Computed values

Within r2SCAN+rVV10, monoclinic ordered Ga$_{0.2}$Al$_{0.8}$N (P2$_1$, monoclinic) is found to have a theoretical density of 3.90 g/cc, an E$_{hull}$ (compound itself excluded from the hull) of 2 meV per atom and an energy of cohesion of 5.68 eV/atom.
Within r2SCAN+rVV10, tetragonal As2 Mo2 Ta5 (I4/mmm, tetragonal) is found to have a theoretical density of 13.47 g/cc, an E$_{hull}$ (compound itself excluded from the hull) of 54 meV per atom, an energy of cohesion of 6.94 eV/atom and a Fermi-level density of states of 0.46 per eV per atom.
Within r2SCAN, trigonal Au2 Ir5 Ni2 (P$\bar{3}$m1, trigonal) is found to have a theoretical density of 19.06 g/cc, an E$_{hull}$ (compound itself excluded from the hull) of 72 meV per atom, an energy of cohesion of 5.69 eV/atom and a Fermi-level density of states of 0.81 per eV per atom.
Within r2SCAN, RuTaO5 (P21/c) is found to have a theoretical density of 7.57 g/cc, an E$_{hull}$ (compound itself excluded from the hull) of 28 meV per atom and an energy of cohesion of 6.10 eV/atom.
Within HSEsol, trigonal Cs17 Cu1 Pr18 S36 (P3m1, trigonal) is found to have a theoretical density of 4.52 g/cc and an E$_{hull}$ (compound itself excluded from the hull) of 8 meV per atom.
triclinic Fe5 Mg1 O9 (P$\bar{1}$, triclinic) was studied in r2SCAN+U, where its theoretical density equals 4.89 g/cc and its E$_{hull}$ (compound itself excluded from the hull) equals 55 meV per atom.
Within r2SCAN, orthorhombic Bi1 Ca1 Na1 O6 W1 (Pna2$_1$, orthorhombic) is found to have a theoretical density of 5.76 g/cc, an E$_{hull}$ (compound itself excluded from the hull) of 38 meV per atom and an energy of cohesion of 5.34 eV/atom.
Within r2SCAN+U, monoclinic Ni23 O24 Ru1 (C2/m, monoclinic) is found to have a theoretical density of 6.89 g/cc and an E$_{hull}$ (compound itself excluded from the hull) of 46 meV per atom.
Within r2SCAN+rVV10, Rb2Mg17Te18 (P-4m2) is found to have a theoretical density of 3.81 g/cc, an E$_{hull}$ (compound itself excluded from the hull) of 47 meV per atom, an energy of cohesion of 3.12 eV/atom and a Fermi-level density of states of 0.05 per eV per atom.
Within r2SCAN, orthorhombic Ga2 Sn1 Ta5 (Fmmm, orthorhombic) is found to have a theoretical density of 13.91 g/cc, an E$_{hull}$ (compound itself excluded from the hull) of 16 meV per atom, an energy of cohesion of 6.33 eV/atom and a Fermi-level density of states of 0.61 per eV per atom.
orthorhombic Ac1 Ca1 Si2 (Amm2, orthorhombic) was studied in r2SCAN, where its theoretical density equals 5.09 g/cc, its E$_{hull}$ (compound itself excluded from the hull) equals 61 meV per atom, its energy of cohesion equals 4.34 eV/atom and its Fermi-level density of states equals 0.62 per eV per atom.
Within r2SCAN, Ca12Te4O25 (P1) is found to have a theoretical density of 4.04 g/cc, an E$_{hull}$ (compound itself excluded from the hull) of 25 meV per atom and an energy of cohesion of 5.10 eV/atom.
Within HSE06, trigonal As2 Ge1 Ni2 O12 Te1 (P312, trigonal) is found to have a theoretical density of 5.99 g/cc and an E$_{hull}$ (compound itself excluded from the hull) of 19 meV per atom.
triclinic Lu1 Mo1 S24 Sc22 Se24 (P1, triclinic) was studied in r2SCAN, where its theoretical density equals 4.20 g/cc, its E$_{hull}$ (compound itself excluded from the hull) equals 90 meV per atom and its energy of cohesion equals 4.84 eV/atom.
InSn3 (P-4m2) was studied in PBEsol, where its theoretical density equals 7.21 g/cc, its E$_{hull}$ (compound itself excluded from the hull) equals 43 meV per atom and its Fermi-level density of states equals 0.52 per eV per atom.
tetragonal Cu2 F1 K1 P2 Se2 Si4 Zr4 (P$\bar{4}$m2, tetragonal) was studied in r2SCAN+rVV10, where its theoretical density equals 5.15 g/cc, its energy of cohesion equals 5.30 eV/atom and its Fermi-level density of states equals 0.161 per eV per atom.
monoclinic Al3 Be1 C36 Li1 Si33 (Cm, monoclinic) was studied in r2SCANh, where its theoretical density equals 3.19 g/cc and its E$_{hull}$ (compound itself excluded from the hull) equals 54 meV per atom.
tetragonal Ce1 Hf1 O4 (I4$_1$/a, tetragonal) was studied in r2SCAN, where its theoretical density equals 8.50 g/cc, its E$_{hull}$ (compound itself excluded from the hull) equals 70 meV per atom and its energy of cohesion equals 7.31 eV/atom.
monoclinic Cs1 Cu7 (C2/m, monoclinic) was studied in r2SCAN+rVV10, where its theoretical density equals 5.11 g/cc, its E$_{hull}$ (compound itself excluded from the hull) equals 114 meV per atom, its energy of cohesion equals 3.60 eV/atom and its Fermi-level density of states equals 0.41 per eV per atom.
monoclinic Ca1 In1 O6 Sr1 Ta1 (Pc, monoclinic) was studied in r2SCAN, where its theoretical density equals 6.65 g/cc, its E$_{hull}$ (compound itself excluded from the hull) equals 9 meV per atom and its energy of cohesion equals 6.10 eV/atom.
Within r2SCAN, hexagonal B1 Sb3 Zr5 (P6$_3$/mcm, hexagonal) is found to have a theoretical density of 7.64 g/cc, an E$_{hull}$ (compound itself excluded from the hull) of -13 meV per atom, an energy of cohesion of 5.59 eV/atom and a Fermi-level density of states of 0.31 per eV per atom.
cubic Ge6 Rh7 Tm4 (Im$\bar{3}$m, cubic) was studied in r2SCAN, where its theoretical density equals 10.74 g/cc, its E$_{hull}$ (compound itself excluded from the hull) equals -70 meV per atom and its Fermi-level density of states equals 0.46 per eV per atom.
monoclinic Ga1 Li1 N4 Sr2 Zn2 (Cm, monoclinic) was studied in r2SCAN, where its theoretical density equals 5.51 g/cc, its E$_{hull}$ (compound itself excluded from the hull) equals 46 meV per atom and its energy of cohesion equals 3.57 eV/atom.
Within r2SCAN, rhombohedral As1 Hf1 N1 Zn1 (R$\bar{3}$m, rhombohedral) is found to have a theoretical density of 8.80 g/cc and an energy of cohesion of 4.87 eV/atom.
Within r2SCAN+rVV10, monoclinic Sc2 Te4 Zr1 (P2$_1$/m, monoclinic) is found to have a theoretical density of 5.89 g/cc, an E$_{hull}$ (compound itself excluded from the hull) of 27 meV per atom, an energy of cohesion of 4.80 eV/atom and a Fermi-level density of states of 0.49 per eV per atom.
monoclinic Ni1 Pd1 Se2 Te2 (Pm, monoclinic) was studied in r2SCAN+rVV10, where its theoretical density equals 7.60 g/cc, its E$_{hull}$ (compound itself excluded from the hull) equals 41 meV per atom, its energy of cohesion equals 3.60 eV/atom and its Fermi-level density of states equals 0.42 per eV per atom.
Within r2SCAN, rhombohedral Sb1 Sn4 Te2 (R$\bar{3}$m, rhombohedral) (no spin) is found to have a theoretical density of 6.01 g/cc, an energy of cohesion of 2.98 eV/atom and a Fermi-level density of states of 0.364 per eV per atom.
Ti6Re2Os3Hg5 (Pmmm) was studied in r2SCAN+rVV10, where its theoretical density equals 13.06 g/cc, its energy of cohesion equals 5.11 eV/atom and its Fermi-level density of states equals 0.357 per eV per atom.
Within r2SCAN, triclinic hafnium germanate (HfGeO$_4$) (P1, triclinic) is found to have a theoretical density of 8.40 g/cc, an E$_{hull}$ (compound itself excluded from the hull) of 39 meV per atom and an energy of cohesion of 6.39 eV/atom.
Within r2SCAN, trigonal Cu1 Sb3 Y3 (P3m1, trigonal) is found to have a theoretical density of 6.20 g/cc, an E$_{hull}$ (compound itself excluded from the hull) of 75 meV per atom, an energy of cohesion of 4.54 eV/atom and a Fermi-level density of states of 0.24 per eV per atom.
Within r2SCAN, Ta6NbVP8 (Cmm2) is found to have a theoretical density of 9.89 g/cc, an E$_{hull}$ (compound itself excluded from the hull) of 21 meV per atom, an energy of cohesion of 6.37 eV/atom and a Fermi-level density of states of 0.05 per eV per atom.
orthorhombic Ni1 O24 Ti11 (Pmma, orthorhombic) was studied in r2SCAN+U, where its theoretical density equals 4.34 g/cc and its E$_{hull}$ (compound itself excluded from the hull) equals 41 meV per atom.